First-principles data

Within transition-state theory on HSE06-D3(BJ)//r2SCAN+rVV10, HfCl4 adsorbed on a full inhibitor layer of pivalic acid (bound by tBuCOOH + OH* → C5H9O2* + H2O; 2.8 per nm²), less one molecule per cell, on amorphous SiO2 with 4.1×10¹⁴ OH/cm² (1.45 nm² of surface per supercell) (remark: not checked against measurements; one patch of a glass that a learned potential made; the slab has a lower form; with estimated vibrations) is found to have an Arrhenius activation energy for molecular desorption (250 °C) of 1.30 eV, a log10 k_des (k_des in s⁻¹) for desorption of the intact molecule at 150 °C of 2.0, a log10 k_des (k_des in s⁻¹) for desorption of the intact molecule at 250 °C of 5.0 and a log10 k_des (k_des in s⁻¹) for desorption of the intact molecule at 350 °C of 7.0.
The etch step (*Si)2(*SiH)CF + HF(g) → (*Si)2CHF + *SiHF (HF breaking the C-Si dimer bond; C in place of the reacting Si atom) on (100) silicon with a 2×1 dimer reconstruction and every dimer atom singly H-terminated (simulation box with 1.18 nm² in-plane area) was studied in HSE06-D3(BJ)//r2SCAN+rVV10 with a ωB97M-V cluster correction (remark: not checked against measurements), where its initial-state adsorption energy E_ad (negative for binding) equals -0.27 eV and its energy of reaction (infinitely separated reactants to product) equals -2.19 eV.
A complex of C on the N site and B on the Al site (C_N–B_Al) in AlN (charge -1, atom: C with 1 B at 1.63 Å and 3 Al at 1.94 to 1.95 Å, part of the defect) was studied in r2SCAN ΔSCF (remark: such values missed their lab check), where its ΔE_B(C 1s) relative to C_N (q = -1) equals 0.50 eV, its C 1s BE shift due to initial-state effects, relative to the C-on-N defect at q = -1 equals 0.48 eV and its final-state component of the C 1s CLS (vs. C_N with q = -1) equals 0.02 eV.
the aqueous cleavage of the Ge-S bond of Ge(OH)3-SGeH3 (a cluster model of sulfur-passivated germanium) by H2O2 (keeping its O-O bond) (3 further explicit waters, etchant at 1 mol/L, associative path) was studied in PBE0-D3(BJ)/SMD//B3LYP-D4 (remark: this method missed its lab check), where its Gibbs energy ΔG of the post-reactive complex relative to the reactants at infinite separation (25 °C) equals 53.3 kJ/mol.
Within r2SCAN, In on the Ga site (In_Ga) in β-Ga2O3 (C2/m, monoclinic) (charge 0, on the Ga site with 6 O at 1.94 to 2.07 Å, atom: O with 2 Ga at 1.82 Å and 1 In at 2.07 Å, 2.1 Å from the defect) is found to have a net Bader charge on O in the ground state of -1.30 e and a shift in the QTAIM atomic charge of O from its value in the defect-free crystal of 0.00 e.
SiH4 adsorbed at the fluorinated (0001) face of α-Al2O3, 15.3 bridging F per square nanometre (molecular adsorbate, areal density 0.73 nm⁻²) was studied in RPA+rSE@PBEsol//r2SCAN+rVV10 (remark: not checked against measurements), where its adsorption energy (negative if bound) equals -0.14 eV.
V_O near the interface of SiO2 on Si0.75Ge0.25(110), Si0.75Ge0.25 lattice-matched in plane to Si (layer: amorphous SiO2, distance from interface 2: 4.7 Å, bonded atoms: 2 Si) was studied in HISS (remark: one site in one model; shallow levels aren't counted), where its stable charge from the valence band maximum to the conduction band minimum of Si0.75Ge0.25 equals 0.00 e.
Mo(NH)I3* + H* → Mo(NH)I2* + HI* on the Mo/N-terminated β-Mo2N(001) surface was studied in harmonic transition-state theory on r2SCAN+rVV10//rev-vdW-DF2 (remark: the same calculation in rev-vdW-DF2 missed its lab check on barriers; the program warned about an electronic state; close to its periodic image, so may depend on the cell's size; only an estimate, as no saddle converged), where its log10 of the forward reaction rate per site in s⁻¹ at unit coverages and 200 °C equals -13.4, its log10 of the forward reaction rate per site in s⁻¹ at unit coverages and 300 °C equals -8.8, its log10 of the forward reaction rate per site in s⁻¹ at unit coverages and 400 °C equals -5.5 and its log10 k_b (s⁻¹ per site, unit coverages) at 300 °C equals 6.4.
Within CCSD(T)//ωB97X-D3(BJ), the Si(SH)3⁺ + SH⁻ channel in the electron-impact ion-pair dissociation of gas-phase Si(SH)4 (remark: not checked against measurements) is found to have a reaction threshold energy from thermochemistry at 0 K of 8.11 eV.
Within RPBE//r2SCAN+rVV10, the reaction Cl* + H* → HCl (ligand's removal by adsorbed hydrogen; following HCl → Cl* + H*) on uncovered Ir(111) surface (slab model with a 1.02 nm² lateral cell) (remark: not checked against measurements) is found to have an activation energy barrier (E_a) of 0.90 eV, a backward barrier from the adsorbed products of 0.07 eV and an overall reaction barrier, maximum energy rise from any state to a subsequent state, including product desorption of 0.90 eV.
the gas-phase protolysis Ga(C2H5)3 + N2H4 → Ga(NH2NH)(C2H5)2 + C2H6 was studied in ωB97X-D3(BJ), where its length of the newly formed Ga–N bond in the first product equals 1.83 Å, its Mayer bond order of the new Ga-N bond in the first product equals 1.13, its Hirshfeld charge of Ga in the first product equals 0.50 e, its H-C distance (new bond, second product) equals 1.10 Å and its Mayer bond order of the new H-C bond in the second product equals 0.98.
Within r2SCAN on r2SCAN+rVV10 geometries, an O atom (bonded to H and C; donating an H bond to O) of intact adsorbed HCOOH on 0.5 ML O(3-fold hollow)/Mo(110)-(2×1) (surface coverage 0.89 nm⁻²) (remark: at best metastable, as a reacted form is lower) is found to have a net Bader charge of the oxygen atom in the ground state of -1.20 e, a Q_Bader of O (final state, incl. core-hole charge) of -0.73 e and an adsorbate Bader electron gain in the core-hole state (overstates charge transfer) of 0.70.